Simulation summary

CuSn4 [Ccce] was studied in DFT-PBEsol, where its compression modulus equals 62 GPa.